* α-cristobalite SiO2(101) with NH2 at an areal density of 4.9 × 10¹⁴ cm⁻², reaction N-H* + SiH(NMe2)3 → N-SiH(NMe2)2* + HNMe2 (first ligand exchange), slab area 1.63 nm² per cell: transition-state theory on HSE06-D3(BJ)//r2SCAN+rVV10 with a ωB97M-V cluster correction (remark: r2SCAN+rVV10 missed its lab check on barriers; the surface is metastable, as it has a lower form) log10 of the rate constant (s⁻¹) for reaction from the adsorbed state at 100 °C -9.4, log10 of the rate constant (s⁻¹) for reaction from the adsorbed state at 200 °C -4.9, log10 of the rate constant (s⁻¹) for reaction from the adsorbed state at 300 °C -2.0, log10 of the rate constant (s⁻¹) for reaction from the adsorbed state at 400 °C 0.1
* bare β-Si3N4(0001), reaction SiH3* → SiH2* + H* (further dissociation; following SiH3(NiPr2) → SiH3* + NiPr2*; the grafted Si is bonded to one N of the surface), slab area 1.50 nm² per cell: transition-state theory on r2SCAN+rVV10 (remark: not checked against measurements) base-10 logarithm of the rate constant in s⁻¹ for crossing the activation barrier at 100 °C 4.8, base-10 logarithm of the rate constant in s⁻¹ for crossing the activation barrier at 200 °C 6.3, base-10 logarithm of the rate constant in s⁻¹ for crossing the activation barrier at 300 °C 7.3, base-10 logarithm of the rate constant in s⁻¹ for crossing the activation barrier at 400 °C 8.0